standard-density a-SiO2 network prepared by the bond-switch technique, reaction Si-O + H2O → Si-OH + H-O of one molecule with one Si-O bond, at one 1.63 Å bond picked for a low transition state, with the attacked Si bonded to 4 O, and the leaving O to 2 Si at an angle of 130° to the bond, in the product by r2SCAN+rVV10 (remark: the glass is a bond-switching model) → partial charge of the attacked silicon from Bader analysis 3.26 e, Bader effective charge of the departing O atom -1.50 e, Bader effective charge of the O atom originating from the molecule -1.48 e, transferred-H Bader charge 0.69 e
porous OSG (SiCOH) with CH3/Si = 2/3 (Si27C18O45H54 cell), reaction Si-O + HCl → Si-Cl + H-O of one molecule with one Si-O bond, at one 1.63 Å bond picked for a low transition state, with the attacked Si bonded to 3 O and 1 C, and the leaving O to 2 Si at an angle of 144° to the bond, in the product by r2SCAN+rVV10 (remark: the glass is a bond-switching model) → partial charge of the attacked silicon from Bader analysis 3.08 e, Bader effective charge of the departing O atom -1.46 e, Bader effective charge of the Cl atom originating from the molecule -0.77 e, transferred-H Bader charge 0.64 e